Calculated properties

Q: What does DFT-LDA give for B11 ZrAg [#129]?
A: The E_form is -0.18 eV atom⁻¹.

Task: estimate the GFN1-xTB (tight binding) result for SnGe10Si [#6] (remark: without LO-TO splitting).
Answer: highest-frequency Γ mode without LO–TO splitting 318 cm^-1

Task: estimate the PET-OMat-S (machine-learned potential) result for La2AuCoSb4 [#115] (-1.5% equibiaxial strain in (001)).
Answer: volume per atom 25.4 Å^3/atom

Task: estimate the GGA-PBEsol result for KAlHf2O6 [#38] (remark: doubtful).
Answer: E_form -2.91 eV atom⁻¹

Task: estimate the PET-OMat-S (machine-learned potential) result for SnZn2PSb [#99] (remark: without LO-TO splitting).
Answer: highest-frequency Γ mode without LO–TO splitting 200 cm^-1

Task: estimate the GGA-PBEsol result for Ti2WNiSi4 [Pm] (-1% biaxial strain in the (100) plane).
Answer: density of electronic states g(E) within roughly 0.2 eV on either side of the Fermi level 0.478 states/eV per atom, E(ε) − E(0) 1.347 meV per atom and average in-plane stress (tensile positive) -1.643 GPa

Task: estimate the HSE06@PBE result for Sr3P4 [#43].
Answer: theoretical energy band gap 1.54 eV

Q: What does GGA-PBEsol give for In3GaAlSb5 [P1] (Cm order with 37% unlike pairs)?
A: The theoretical energy band gap is 0.00 eV.